Within r²SCAN+rVV10//rev-vdW-DF2, CH₃CCH on θ-CuAl₂(101), Al/Cu termination (remark: the same calculation in rev-vdW-DF2 missed its lab check on binding energies) is found to have a Gibbs free energy change on adsorption (harmonic) at 200 °C and 10 Pa of -0.83 eV, a Gibbs free energy change on adsorption (harmonic) at 300 °C and 10 Pa of -0.56 eV and a Gibbs free energy change on adsorption (harmonic) at 400 °C and 10 Pa of -0.30 eV.
Within r²SCAN+rVV10//rev-vdW-DF2, CH₃CCH adsorbate on NiAl(100), Al-terminated (remark: the same calculation in rev-vdW-DF2 missed its lab check on binding energies) is found to have a Gibbs free energy change on adsorption (harmonic) at 200 °C and 10 Pa of -1.65 eV, a Gibbs free energy change on adsorption (harmonic) at 300 °C and 10 Pa of -1.38 eV and a Gibbs free energy change on adsorption (harmonic) at 400 °C and 10 Pa of -1.11 eV.